Simulation summary

Calculations on Fe at the Σ5 (210)[001] symmetric tilt grain boundary in bcc Mo (one solute atom per 0.89 nm²) with r²SCAN (remark: not checked against measurements) yield a free-surface segregation energy, ΔE$_{seg}$^FS, relative to substitutional solute in bulk Mo, for the lowest-energy site on either fracture surface (negative = segregation favored) of -1.05 eV.